At the DFT-r2SCAN level, Ba3In2O6 (R-3c) shows a compression modulus of 96 GPa.
According to r²SCAN+rVV10, Rb2Pt2In (Immm) has a compression modulus of 49 GPa.